Simulation summary

r²SCAN+rVV10 run on amorphous HfO2 with 6.7 OH per 100 Å² of surface, reaction O-H* + Hf(NMe2)4 → O-Hf(NMe2)3* + HNMe2 (Hf(NMe2)4 = tetrakis(dimethylamido)hafnium) at a full inhibitor layer of (3-aminopropyl)triethoxysilane (bound by APTES + H* → SiC7H18NO2* + C2H6O; 1.7 per nm²), less one molecule per cell,, 1.19 nm² cell (remark: one patch of a glass that a learned potential made; the reference layer relaxed to a lower form) finished: reacting H-N distance at the transition state = 1.43 Å, reacting Hf-O distance at the transition state = 2.15 Å, reacting O-H distance at the transition state = 1.13 Å, reacting Hf-N distance at the transition state = 2.24 Å
r²SCAN+rVV10 run on amorphous Si3N4, surface groups: 4.3 NH2/nm² + 4.3 NH/nm², reaction [C8H17O3P]H* + HfCp(NMe2)3 → [C8H17O3P]Hf(C5H5)(NMe2)2* + HNMe2 (HfCp(NMe2)3 = (cyclopentadienyl)tris(dimethylamido)hafnium) at a full inhibitor layer of octylphosphonic acid (bound by OctPO3H2 + NH2* → PC8H18O3* + NH3; 4.3 per nm²), less one molecule per cell,, 1.16 nm² cell (remark: one patch of a glass that a learned potential made; the reference layer relaxed to a lower form; the slab has a lower form) finished: reacting H-N distance at the transition state = 2.55 Å, reacting Hf-O distance at the transition state = 3.72 Å, reacting O-H distance at the transition state = 0.97 Å, reacting Hf-N distance at the transition state = 2.14 Å
r²SCAN+rVV10 run on amorphous SiO2 with 4.1 OH per 100 Å² of surface, reaction O-H* + HfCp(NMe2)3 → O-Hf(C5H5)(NMe2)2* + HNMe2 (HfCp(NMe2)3 = (cyclopentadienyl)tris(dimethylamido)hafnium) at a full inhibitor layer of octylphosphonic acid (bound by OctPO3H2 + OH* → PC8H18O3* + H2O; 4.1 per nm²), less one molecule per cell,, 1.45 nm² cell (remark: one patch of a glass that a learned potential made; the reference layer relaxed to a lower form; the slab has a lower form) finished: reacting H-N distance at the transition state = 1.03 Å, reacting Hf-O distance at the transition state = 2.88 Å, reacting O-H distance at the transition state = 1.71 Å, reacting Hf-N distance at the transition state = 2.35 Å